Crystal; Case; Method; Remark; Segregation energy from a substitutional site in bulk Al3Sc (negative if bound) (most stable site) [eV]
P substituting for Al at the Σ5 (210)[001] symmetric tilt grain boundary in L12 Al3Sc; one solute atom per 1.12 nm²; DFT (PBEsol); not checked against measurements; -0.88